Q: What does r2SCAN meta-GGA give for RbCaSbI₆ (P312, trigonal)?
A: The electron effective mass m* is 1.15 m₀.

Task: estimate the TM result for Ba₂CdH₆ (P3̄m1, trigonal).
Answer: electron effective mass m* 0.38 m₀

Q: What does r2SCAN meta-GGA give for LiBa₄AuC₂O₁₀ (I4̄2m, tetragonal)?
A: The electron effective mass m* is 1.87 m₀.

Task: estimate the DFT (PBEsol) result for AgGaI4 (I-4) (remark: doubtful).
Answer: electron effective mass m* 0.42 m₀

Q: What does SG4 give for ordered Al₀.₅Ga₀.₅Se (Cm, monoclinic)?
A: The electron effective mass m* is 0.30 m₀.

Q: What does HSE06 hybrid DFT give for BeCdGeS₄ (I4̄, tetragonal)?
A: The electron effective mass m* is 0.25 m₀.

Q: What does r2SCAN meta-GGA give for Ca2SiTe4 (I-42m)?
A: The electron effective mass m* is 0.64 m₀.

Q: What does TASK give for CuSiSbS (R3m, rhombohedral)?
A: The electron effective mass m* is 0.25 m₀.

Q: What does AM05 give for B3N2P (Imm2)?
A: The electron effective mass m* is 0.28 m₀.

Task: estimate the r2SCAN meta-GGA result for InAl3P2Sb2 (C2).
Answer: electron effective mass m* 0.36 m₀

Task: estimate the r2SCAN meta-GGA result for In₄GaP₄Sb (Imm2, orthorhombic).
Answer: electron effective mass m* 0.06 m₀

Q: What does rMGGAC give for PdTeO₃ (P2₁/m, monoclinic)?
A: The electron effective mass m* is 0.63 m₀.